DFT results

hydroxylated α-Al₂O₃(0001) surface with 15.3 bridging OH groups per nm², band of the bend of OH bonded to two Al and Ti (mixed with the bend of OH bonded to two Al; the highest in wavenumber of 4 such; one mode per cell) at the reacting site after the step O-SiMe3* + TiCl4 → O-TiCl3* + SiMe3Cl (earlier: SiMe3(NMe2) binds at O-H and loses NMe2 as HNMe2), 1.4 nm² cell
functional: r2SCAN+rVV10
remark: the product may have lower forms
fraction of the band's vibrational character from the assigned motion: 64 %

(101) surface of α-cristobalite SiO₂ with 4.9 Q³ silanols/nm², band of the bend of OH bonded to Ir and Si (one mode per cell) at the reacting site after the step O-H* + Ir(EtCp)(cod) → O-Ir(cod)* + EtCpH (cod = 1,5-cyclooctadiene), 1.6 nm² cell
functional: r2SCAN+rVV10
remark: the product may have lower forms
fraction of the band's vibrational character from the assigned motion: 58 %

β-Si₃N₄(0001) with NH₂ and NH coverages of 6.0 and 6.0 nm⁻², band of the bend of NH bonded to Ru and Si (mixed with the bend of NH bonded to two Si; rock of CH2 bonded to two C; the lower in wavenumber of 2 such; one mode per cell) at the reacting site after the step N-H* + Ru(EtCp)(dmpd) → N-Ru(EtCp)* + Hdmpd (dmpd = 2,4-dimethylpentadienyl), 1.5 nm² cell
functional: r2SCAN+rVV10
remark: the product may have lower forms
fraction of the band's vibrational character from the assigned motion: 29 %